Q: What does PBE0-D3(BJ) on r2SCAN+rVV10 geometries give for the reaction Sr-O + HCl → Sr-Cl + H-O of one molecule with one Sr-O bond in SrTiO₃ (amorphous) (a single bond of length 2.48 Å selected for low TS energy, target Sr bound to 7 O, departing O bound to 1 Ti plus 3 Sr at 96°, 98° and 156° from the bond) (remark: a learned potential made the glass)?
A: The calculated gap of the cell at Γ (before the molecule comes) is 5.25 eV.